BaGd2Se4 (Pnma): calculated and measured properties

### Density
| source | value | notes |
|---|---|---|
| r2SCAN meta-GGA | 6.12 g/cm³ | calculated |
| r²SCAN+rVV10 | 6.23 g/cm³ | calculated |
| measured | 6.11 g/cm³ | CaFe2O4 type, pycnometry |
| measured | 6.21 g/cm³ | CaFe2O4 type, X-ray density |